Computed values

* GdNiO3 (space group R-3c): r2SCAN+U mean Bader basin volume (Gd) 13.9 Å³, mean Bader basin volume (Ni) 7.1 Å³, mean Bader basin volume (O) 10.9 Å³
* C3H8CuN2O4 (space group P21/c, monoclinic): r2SCAN+rVV10 mean Bader basin volume (N) 8.7 Å³, mean Bader basin volume (H) 5.5 Å³, mean Bader basin volume (Cu) 10.9 Å³, mean Bader basin volume (C) 7.6 Å³, mean Bader basin volume (O) 14.2 Å³
* Ba12Ga7O (space group R-3, rhombohedral): r2SCAN mean Bader basin volume (Ba) 36.0 Å³, mean Bader basin volume (Ga) 44.6 Å³, mean Bader basin volume (O) 17.5 Å³
* SrMgSi (space group P63/mmc, hexagonal): r2SCAN mean Bader basin volume (Sr) 21.0 Å³, mean Bader basin volume (Mg) 9.3 Å³, mean Bader basin volume (Si) 50.1 Å³
* WFe3Pt12 (space group P4/mmm, tetragonal): r2SCAN mean Bader basin volume (W) 12.3 Å³, mean Bader basin volume (Fe) 9.7 Å³, mean Bader basin volume (Pt) 16.3 Å³
* Pd7AuTe2 (space group I4/mmm, tetragonal): r2SCAN mean Bader basin volume (Pd) 17.2 Å³, mean Bader basin volume (Au) 17.8 Å³, mean Bader basin volume (Te) 21.0 Å³
* NiCuAu (space group C2/m, monoclinic): r2SCAN mean Bader basin volume (Ni) 11.1 Å³, mean Bader basin volume (Cu) 11.0 Å³, mean Bader basin volume (Au) 17.5 Å³
* Ta2NiRh (space group P4mm, tetragonal): r2SCAN mean Bader basin volume (Ta) 15.0 Å³, mean Bader basin volume (Ni) 13.1 Å³, mean Bader basin volume (Rh) 17.3 Å³